Formula & Space group & Functional & Result \\
\hline
copper magnesium tin selenide & Pmn2$_{1}$ & DFT (r2SCAN) & rate of change of the band gap with pressure 44.4 meV/GPa; calculated bandgap volume deformation potential α$_{V}$ -2.60 eV; calculated logarithmic volume derivative of the minimum direct bandgap -2.60 eV; bulk modulus −V(∂P/∂V) 58.6 GPa \\
Au$_{6}$ZnGe & I4/mmm & DFT (r2SCAN) & unscreened Drude plasma energy 6.46 eV; minimum unscreened plasma energy over polarizations 5.68 eV; −ε$_{1}$/ε$_{2}$ at 633 nm 1.1; solar absorptance at zero transmittance 27 %; daylight transmittance of a 10 nm film 30 %; spectral extent of optical hyperbolicity 0.00 eV \\
Cu$_{2}$AlTeSe$_{2}$ & Cmc2$_{1}$ & DFT (r2SCAN) & average Bader charge of Cu 0.43 e; average Bader charge of Al 2.08 e; average Bader charge of Te -1.02 e; average Bader charge of Se -0.96 e \\
Sc$_{3}$ZrN$_{4}$ & Cmmm & DFT (r2SCAN) & R(450 nm) 24 %; R(550 nm) 11 %; R(633 nm) 2 %; R(650 nm) 1 % \\
Ti$_{4}$Ga$_{3}$ & P6$_{3}$/m & DFT (r2SCAN) & ε′(633 nm) 5.3; ε″(633 nm) 21 \\
Na$_{5}$PaO$_{5}$ & C2/m & DFT (r2SCAN) & formation energy from the elements -2.41 eV per atom \\
SrZn$_{3}$In & I4mm & DFT (r2SCAN) & ε′(633 nm) -8.5; ε″(633 nm) 20 \\
TlPb$_{2}$NpCl$_{8}$ & Pmmm & r²SCAN+rVV10 & shortest Np–Cl distance 2.84 angstrom; shortest Pb–Cl distance 2.85 angstrom; shortest Tl–Cl distance 3.12 angstrom \\
Ba$_{2}$Au$_{4}$Ge$_{5}$ & Fmmm & DFT (r2SCAN) & average Bader charge of Ba 1.34 e; average Bader charge of Au -0.70 e; average Bader charge of Ge 0.03 e \\
Zn$_{2}$MnN$_{3}$ & Cmc2$_{1}$ & DFT (r2SCAN) & net magnetization 0.00 μ_B/atom \\
Cm$_{2}$RuH$_{6}$ & Fm$\bar{3}$m & DFT (r2SCAN) & average volume per atom 10.6 Å3/atom \\
Cu$_{6}$InO$_{8}$Cl & Fm$\bar{3}$m & DFT (r2SCAN) & EFG tensor eigenvalue V$_{zz}$ for O -8.72 ×10²¹ V/m²; EFG asymmetry parameter η at the O site 0.06; absolute value of eQV_zz/h at the oxygen nucleus 5.40 MHz; frequency of the uppermost O NQR line 1.62 MHz \\
MgRuPtAl & F$\bar{4}$3m & DFT (r2SCAN) & formation energy from the elements -0.75 eV per atom \\
Tl$_{4}$MgBr$_{6}$ & P4/mnc & r²SCAN+rVV10 & energy above the hull (EAH) 5 meV/atom; energy of cohesion 2.99 eV per atom; mass density 6.48 g/cm^3; formation energy per atom including spin-orbit coupling -1.100 eV per atom \\
LaCo$_{2}$B$_{6}$ & Immm & DFT (r2SCAN) & R(450 nm) 39 %; R(550 nm) 45 %; R(633 nm) 50 %; R(650 nm) 51 % \\
NiSi$_{64}$ & P$\bar{4}$3m & r²SCAN shifted to the HSE06 gap & α$_{dir}$(589 nm) 2.3 per μm; theoretical maximum power conversion efficiency of a 0.5 μm thick solar cell from direct absorption 14.8 % \\